one Se atom on free-standing monolayer 1H-MoS₂ with two S vacancies, one in each face and as close as they can be, at the TS for diffusion through the layer by HSE06-D3(BJ) on r²SCAN+rVV10 geometries (remark: bonds of the sheet break open) → total magnetization 2 μB, largest absolute site moment pointing against the main moment, in its PAW sphere 0.11 μB, μ_max (PAW sphere) 0.67 μB, computed E_g at Γ (79-atom periodic sheet) 1.32 eV
a Si dangling bond (backed by two C and one N) with added OH near the interface of nitrided SiO2 on 4H-SiC(11-20), 0.7 Å into the 4H-SiC from interface 1 by HSE06 (remark: one site in one model; its depth differs with its charge) → net spin moment of the cell at charge 0 0.00 μB
an O vacancy near the interface of SiO2 on the polar faces of Al0.25Ga0.75N, 4.1 Å into the amorphous SiO2 from interface 2, the N face, (000-1), of Al0.25Ga0.75N against SiO2, at a site bonded to 2 Si by HSE06 (remark: one site in one model) → net spin moment of the cell at charge +1 1 μB, smallest Si-Si interatomic distance across the vacant site (charge state +1) 2.68 Å, Hirshfeld spin on the main spin-bearing atom, Si, q = +1 0.29 μB
oxygen interstitial near the heterointerface of an amorphous HfO₂ film on amorphous InGaZn₄O₇, in amorphous InGaZn₄O₇, 5.1 Å from interface 2, coordinated by 2 Ga and 2 Zn in charge state 0 and by 2 Ga and 2 Zn in charge state -2 by HSE06 (remark: one site in one model; the defect moves or rebonds away from this site) → net spin moment of the cell at charge -1 1 μB, O–Ga bond length, the shortest bond of the O atom, in charge state -1 1.928 Å, IAO partial charge on O (charge state -1) -0.98 e, Hirshfeld spin on the main spin-bearing atom, O, q = -1 0.49 μB
V_As+O near the interface of Al₂O₃ and As-terminated In₀.₅Ga₀.₅As(001), 1.1 Å deep in In₀.₅Ga₀.₅As, interface 1, top As-terminated In₀.₅Ga₀.₅As(001)/Al₂O₃ interface by HSE06 (remark: one site in one model) → net spin moment of the cell at charge -1 0.00 μB, O–Al bond length, the shortest bond of the O atom, in charge state -1 1.714 Å, IAO partial charge on O (charge state -1) -0.86 e
Si vacancy near the SiO₂/Si₀.₇₅Ge₀.₂₅(110) interface (Si₀.₇₅Ge₀.₂₅ strained to Si), 6.7 Å from interface 1 on the Si₀.₇₅Ge₀.₂₅ side, at a site with 2 Ge and 2 Si nearest neighbours by HSE06 (remark: one site in one model) → net spin moment of the cell at charge -1 1 μB, min. Si-Ge distance across vacancy (charge state -1) 2.84 Å, Hirshfeld spin on the main spin-bearing atom, Si, q = -1 0.25 μB
B on Si's site with added H near the interface of pseudomorphic Si0.75Ge0.25 on Si(001), 3.4 angstroms inside the silicon from interface 1 by HSE06 (remark: one site in one model; the passivant doesn't stay bonded at the defect) → net spin moment of the cell at charge -1 1 μB, Hirshfeld spin on the main spin-bearing atom, H, q = -1 0.17 μB
Fe replacing In near the interface of an amorphous HfO₂ layer on amorphous In₃GaZn₂O₈, 0.7 Å from interface 2 in a-In₃GaZn₂O₈, coordinated by 6 O by HSE06 (remark: one site in one model) → net spin moment of the cell at charge -1 4 μB, Fe–O bond length, the shortest bond of the Fe atom, in charge state -1 2.023 Å, IAO partial charge on Fe (charge state -1) 1.39 e, Hirshfeld spin on the main spin-bearing atom, Fe, q = -1 3.68 μB